- CaCl2(010) (Pnnm)/Ba3SiO5(112) (I4/mcm) interface: r2SCAN+rVV10 separation work 0.671 J m⁻², shortest nearest-neighbor distance across the interface 2.20 Å, interface dipole potential 2.81 eV